Simulation summary

Task: estimate the HSE06 + spin-orbit coupling result for p-type carriers in pentahydrite (MgSO₄·5H₂O) (remark: The holes are so heavy that they may hop rather than move in bands, which the calculation assumes).
Answer: 300 K Seebeck coefficient when doped to 1e+18 carriers per cubic centimeter 788 uV/K, 300 K Seebeck coefficient when doped to 1e+19 carriers per cubic centimeter 590 uV/K, 300 K Seebeck coefficient when doped to 1e+20 carriers per cubic centimeter 391 uV/K and 300 K Seebeck coefficient when doped to 1e+21 carriers per cubic centimeter 191 uV/K

Task: estimate the r2SCAN result for Nb2B3 (Cmcm).
Answer: mean coefficient of linear thermal expansion at 1000 K 7.6 ×10⁻⁶ K⁻¹ and mean coefficient of linear thermal expansion at 1300 K 7.8 ×10⁻⁶ K⁻¹